We ran PBEsol ΔSCF on r²SCAN+rVV10 geometries on a surface W atom (bonded to H and 10 W, and to 2 C of the adsorbate; 0.1 Å above the adsorbate-free surface's top heavy atom) beside reacted SiH2(NEt2)2 (split into C8H21N2Si (on W) and H (on W)) on clean W(110) surface (coverage 0.67 × 10¹⁴ cm⁻²) (remark: its lab check passed, but had no case like this; other products may be lower) and found that its W 4f7/2 core-level binding energy relative to EF (calibrated against one experimental peak) is 31.44 eV and its W 4f7/2 BE shift from the substrate signal is 0.05 eV.